| formula | symmetry | case | theory | remark | result |
|---|---|---|---|---|---|
| CrIrGa2 | Fm-3m | (110) surface, 8.5 Å film | LDA | - | DOS near E$_F$ (about ±0.2 eV) 0.451 states/eV per atom; spin polarisation in the vicinity of the Fermi level 4.23 %; largest local spin magnetic moment μ$_{spin}$ 3.130 Bohr magnetons |
| monoclinic Pd$_8$AuZn$_2$(100) slab | C2/m, No. 12 | 13.1 Å thick | HSE06 | - | DOS near E$_F$ (about ±0.2 eV) 0.504 states/eV per atom |
| L12 Pt3Sn | Pm-3m | (111) surface, 9.3 Å film | r²SCAN | - | DOS near E$_F$ (about ±0.2 eV) 0.787 states/eV per atom |
| rhombohedral HfZrVS$_6$ | R3, No. 146 | nanosheet, 1 layer thick | r2SCAN+D3(BJ) | - | DOS near E$_F$ (about ±0.2 eV) 0.352 states/eV per atom; spin polarisation in the vicinity of the Fermi level 98.29 %; largest local spin magnetic moment μ$_{spin}$ 1.165 Bohr magnetons |
| tetragonal Ta$_3$Nb$_4$Mn(110) slab | P4/mmm, No. 123 | 9.1 Å thick | HSE06 | doubtful: the cells may be in different spin or electronic states, so their differences needn't come from the stated change | DOS near E$_F$ (about ±0.2 eV) 0.795 states/eV per atom |
| HfTaC2 | P4/nmm | (110) surface, 11.3 Å film | r²SCAN | doubtful | DOS near E$_F$ (about ±0.2 eV) 0.256 states/eV per atom |
| tetragonal Y$_4$ScAu$_5$(110) slab | P4/mmm, No. 123 | 4.9 Å thick | PBEsol | - | DOS near E$_F$ (about ±0.2 eV) 0.987 states/eV per atom |
| hexagonal Ti$_4$AuGaC$_2$ | P-6m2, No. 187 | - | HSE06 | - | DOS near E$_F$ (about ±0.2 eV) 0.507 states/eV per atom |